According to B3LYP-D4/C-PCM, the fourth transition state in the aqueous oxidation of the In-P bond of In(OH)2(H2O)-PH2 (a cluster model of InP) by H2O2 (1 further explicit water, etchant at 1 mol/L, multistep oxidation; at this point: In-P breaks) has a d(In–P) for the bond to the leaving group of 3.251 angstrom and a magnitude of the unstable-mode frequency of 55 cm^-1. According to B3LYP-D4/C-PCM, the transition state of the first step in aqueous-phase In-P cleavage of the InP model compound In(OH)2(H2O)-PH2 by H2O (6 further explicit waters, in pure water, hydrolysis; at this point: H transfer) has a d(In–P) for the bond to the leaving group of 2.533 angstrom and a magnitude of the unstable-mode frequency of 1084 cm^-1. According to ωB97X-D3(BJ), the gas-phase protolysis In(CH3)3 + PH3 → In(CH3)2(PH2) + CH4 has an In-P distance (new bond, first product) of 2.48 angstrom, a Mayer bond order between the newly bonded In and P atoms in the first product of 1.02, an In Hirshfeld charge (first product) of 0.54 e, a newly formed H–C bond distance in product 2 of 1.10 angstrom and a second-product Mayer bond order for the newly created H–C bond of 1.00.